- Pb2Bi2Fe2ZrTiO12 [C2]: BLYP (remark: not the ground state; doubtful) hole mass (harmonic mean over directions) 3.364 m_e